PBE+D3(BJ) run on ordered In1.5Ga0.5O3 [R3], +1.12% [0001]/[11-20] shear strain finished: electron effective mass m* = 0.14 m_e
DFT-PBEsol run on Cd2Zn2Se2TeS [P3] finished: electron effective mass m* = 0.09 m_e
DFT (LDA) run on InGa2AlSb4 [Pmm2] (remark: doubtful: the gap is so narrow that the bands may be inverted) finished: electron effective mass m* = 0.02 m_e
DFT (LDA) run on half-Heusler HfPtGe [F-43m] finished: electron effective mass m* = 0.21 m_e
TPSS run on LiHNb2O6 [R3], at 6 GPa (remark: doubtful) finished: electron effective mass m* = 1.47 m_e
DFT (LDA) run on Ag4ClI3 [P3m1] finished: electron effective mass m* = 0.20 m_e
DFT-r2SCAN run on Cd3Pb3S5Se [P3m1] finished: electron effective mass m* = 0.81 m_e
DFT-r2SCAN run on GeSc2Se2Te2 [I-4m2], biaxially strained by -2% in the (001) plane finished: electron effective mass m* = 0.46 m_e